Simulation summary

* Sn2Mn2Ca [I4/mmm]: PET-OMat-S (machine-learned potential) Voigt–Reuss–Hill shear modulus 19.41 GPa, Hill-averaged Young's modulus 49.85 GPa, Voigt-Reuss-Hill Poisson ratio ν_VRH 0.284, polycrystalline longitudinal sound velocity 3.417 km/s, transverse acoustic velocity vT in polycrystalline form 1.876 km/s, θD from the mean sound velocity 217.9 K
* Co2Ru3Mo [P-6m2]: DFT-PBEsol bulk elastic modulus 290 GPa
* Li2N3Br [P4/mbm]: optB88-vdW (remark: doubtful) direction-averaged hole mass mh (harmonic mean) 0.949 m_e
* AlBP2 [P3m1], -1% uniaxial strain along [11-20]: TASK calculated minimum direct band gap 1.944 eV
* InGa3N4 [P-43m]: PET-MAD-S 1.6+D3(BJ) (machine-learned potential) formation energy per atom -0.54 eV per atom
* AgCuRbFrTe2 [C2/m]: DFT-PBEsol direction-averaged hole mass mh (harmonic mean) 0.120 m_e, Voigt–Reuss–Hill shear modulus 16.72 GPa, Hill-averaged Young's modulus 42.20 GPa, highest Gamma-point phonon wavenumber of the calculated cell 168.8 cm^-1, ΔH_mix relative to FrRbAg2Te2 (P-3m1) and FrRbCu2Te2 (P-3m1) 5.619 meV/atom, Voigt-Reuss-Hill Poisson ratio ν_VRH 0.262
* rutile germanium dioxide [P42/mnm]: DFT-HSE06 calculated E_gap 3.82 eV [observed: band gap 4.68 eV (rutile)]
* Mg5BaP4 [P-3m1], +0.75% [1-100] uniaxial strain: DFT-r2SCAN lowest ω_opt(Γ) (< 0 if imaginary) 73.50 cm^-1, orientationally averaged electronic relative permittivity εr,∞ 7.684, long-wavelength index of refraction (isotropic average) 2.772
* L12 Pd3Pt, -2% (001) biaxial strain: DFT-r2SCAN density of states within about 0.2 eV of the Fermi energy 1.752 states/eV per atom, E_strain 6.650 meV/atom, mean biaxial stress (tension positive) -3.898 GPa
* Pb3PtSeTe3 [R3m]: SevenNet-l3i5 (machine-learned potential) (remark: doubtful: it relaxed to a cell whose proportions differ from the given one's by over 8%) formation energy per atom -0.37 eV per atom
* CdNb2O6 (cadmium metaniobate) [C2/m]: DFT-r2SCAN (remark: doubtful) average electron effective mass 1.47 m_e
* GaNiLa2 [P4/mmm]: MACE-MPA-0 (machine-learned potential) bulk elastic modulus 51 GPa
* L12 Pt3Mn [Pm-3m], +1% (111) biaxial strain: PBEsol+DMFT largest screened d-shell local moment in the paramagnetic phase 3.983 μ_B, maximum equal-time d-shell moment 4.086 μ_B
* Cd2CuAs2O8 [P-1]: DFT (LDA) largest local magnetic moment (spin contribution) 0.000 μ_B
* In5AlAs3Bi3 [P3m1]: vdW-DF3-opt2 atomic volume 32.7 Å³/atom
* Zr2As [P4/nmm]: DFT-r2SCAN atomic volume 19.8 Å³/atom
* Al2Cu3 [I4/mmm]: r2SCAN+rVV10 density of states within about 0.2 eV of the Fermi energy 0.218 states/eV per atom
* RbScF2BrCl [I4/mmm]: PET-MAD-S 1.6 (machine-learned potential) formation energy per atom -3.16 eV per atom
* PtCaGe [Imm2], pressure: 4.5 GPa: DFT-PBEsol density of states within about 0.2 eV of the Fermi energy 0.356 states/eV per atom
* GaIn2PdIr2 [I4mm]: MS0 formation energy per atom -0.26 eV per atom
* BaPdAgGa [R3m]: DFT-HSE06 (remark: without LO-TO splitting) highest Γ-point phonon frequency 165 cm^-1
* CuMn [P4/mmm], keeping the MnPd lattice: MS-PBEl total magnetic moment per atom 0.00 μB/atom
* YHCl2 [P63/mmc]: rVV10 lowest ω_opt(Γ) (< 0 if imaginary) 26.26 cm^-1
* Ga3In2NAs4 [R3m], +3% (0001) biaxial strain: PET-OMat-S (machine-learned potential) lowest ω_opt(Γ) (< 0 if imaginary) 34.12 cm^-1